Calculations on SnSi3 (space group R3m) with SCAN yield a V/N of 23 Å³ per atom.